Computed values

SiO2 layer on Si0.75Ge0.25(001) strained to match silicon in-plane, Si dangling bond (backed by two Si and one Ge, a centre of the Pb family) with Al in place of the Si near the interface, 0.9 Å into the Si0.75Ge0.25 from interface 1
functional: HSE06
remark: one site in one model; a hybrid's energy for a metal is a doubtful reference; not checked against measurements
passivation reaction energy (negative if exothermic) exchanging atoms with fcc Al and Si (Fermi level at mid-gap of Si0.75Ge0.25): -0.07 eV

gas-phase ligand exchange Pt(acac)2 + Al(CH3)2Cl → Pt(acac)Cl + Al(acac)(CH3)2, acac: acetylacetonate
functional: transition-state theory with Eckart tunneling on ωB97M-V//ωB97X-D3(BJ)
remark: not checked against measurements; overstated, as the saddle lies below the reactants; the pair may be trapped as a complex
base-10 logarithm of the limiting high-pressure rate constant k_∞ in cm³ molecule⁻¹ s⁻¹ at 100 °C: -13.6
base-10 logarithm of the limiting high-pressure rate constant k_∞ in cm³ molecule⁻¹ s⁻¹ at 200 °C: -14.0
base-10 logarithm of the limiting high-pressure rate constant k_∞ in cm³ molecule⁻¹ s⁻¹ at 300 °C: -14.3
base-10 logarithm of the limiting high-pressure rate constant k_∞ in cm³ molecule⁻¹ s⁻¹ at 400 °C: -14.4

CH3OH(ads) → CH3(ads) + OH(ads) on Rh(111) at an acac precoverage of 1.3 nm⁻², 1.57 nm² cell, acac: acetylacetonate
functional: optB88-vdW//rev-vdW-DF2
remark: not checked against measurements
reaction energy with each species adsorbed separately: 0.03 eV

amorphous oxide of In and Ga in the atomic ratio 1:5, O atom (bonded to 1 In and 2 Ga; 3.65 Å from the defect) at an O vacancy holding one H (charge -1; as H on metal; the missing O was bonded to 4 Ga; nearest metals Ga at 1.4 Å, Ga at 1.8 Å, Ga at 2.3 Å, Ga at 2.5 Å and Ga at 3.3 Å)
functional: r2SCAN
remark: not checked against measurements; a learned potential made the glass; it may ionize in a larger cell; metals trap two of the electrons, and in HSE06 such forms are almost never as stable as charge +1; without the cell's charged background, about 0.2 eV higher per unit of positive charge; with the core hole its sign may differ
initial-state chemical shift of the O 1s binding energy from its mean in the defect-free film: -0.36 eV
initial-state contribution to the O 1s binding energy shift, referenced to the same atom with no defect present: -0.26 eV

a 5-atom Mo cluster on bare hexagonal La2O3(0001), lowest form found, unreacted with the surface
functional: r²SCAN+rVV10
remark: this method missed its lab check
energy released per atom when isolated adatoms aggregate into the cluster (positive if exothermic): 2.54 eV
energy required to detach a single atom from the cluster onto the bare surface as an isolated adatom: 3.15 eV
formation energy per atom with respect to bulk metal: 2.64 eV
E_bind per atom, free-atom reference (positive = stable): 3.35 eV
reaction energy for dissociation into adsorbed fragments of 3 and 2 atoms: 3.02 eV

4H-SiC, Zr_{C} center, 4H polytype, quasi-cubic (k) C site, charge +2, Zr relaxed off the site
functional: HSE06 (partly with r²SCAN force constants) + T-matrix
remark: not checked against measurements; the defect's scattering is probably a little low; a charged defect's resonance can depend on the cell's size; from a small supercell, whose images affect the defect strongly
lowest resonant phonon-scattering frequency, sharp or broad, from the scattering phase shifts: 2.8 THz

the reaction SiH3N(CH3)2* → N(CH3)2* + SiH3* on Co/Si-terminated CoSi(100) precovered with 3.4 CH2CHCH2 per nm², 1.17 nm² cell
functional: RPBE//rev-vdW-DF2
remark: an adsorbed state may be short-lived; it may split as it lands; the layer rearranges into a higher form than its reference, and a lower one may exist; only an estimate, as no saddle converged; the reactant is unbound in this method, so this means little
intrinsic activation energy of the surface step, from the adsorbed reactant: 1.83 eV

amorphous Ga-Zn oxide (Ga:Zn = 5:1), O atom (neighbours Ga at 1.80 Å (which has 4 O), Ga at 1.83 Å (4 O), Zn at 2.03 Å (5 O)), defect-free, quenched sample 7
functional: LAK ΔSCF on r²SCAN geometries
remark: not checked against measurements; a learned potential made the glass
ΔBE(O 1s) relative to the O mean in the defect-free film: -0.46 eV

the aqueous equilibrium [Sc(C2H5NO2)(OH)(H2O)4]²⁺ ⇌ [Sc(C2H4NO2)(OH)(H2O)4]⁺ + H⁺, ligand, in any protonation state: glycinate
functional: ωB97M-V/SMD//B3LYP-D4 with 12 explicit outer waters plus a DLPNO-CCSD(T) correction found without them
remark: the same calculation in ωB97M-V/SMD missed its lab check; the method's mean absolute error on like measurements is 1.9 log units
−log₁₀ K_a (T = 25 °C): 5.3

isolated Ag atom dissolved interstitially in a-C:H (H atomic fraction 36%), Fermi level at mid-gap
functional: HSE06 on r²SCAN geometries
remark: not checked against measurements; the glass is a bond-switching model; charge or spin leaves the guest in some cells; an electronic state is unsure
q of the most stable charge state: 0.00 e

pristine GaAs (110) facet, C atom (bonded to 3 H and N; one of 6 alike) of intact adsorbed ZrCp(NMe2)3, coverage 0.74 per nm²
functional: r²SCAN+rVV10
C-H bond length (min): 1.09 Å
maximum C–H bond length: 1.10 Å
C-N bond distance: 1.44 Å
z − z(top heavy atom of the adsorbate-free surface): 3.4 Å

an O vacancy with added 2 H near the interface of Al2O3 on As-terminated GaAs(001), 1.8 Å into the amorphous Al2O3 from interface 1, the upper As-terminated (001) face of GaAs against Al2O3
functional: TASK
remark: one site in one model; a metastable level in HSE06; the passivant doesn't stay bonded at the defect; its depth differs with its charge; the same calculation in HSE06 missed its lab check
defect transition level (+2/+1) above E_V of GaAs: 0.55 eV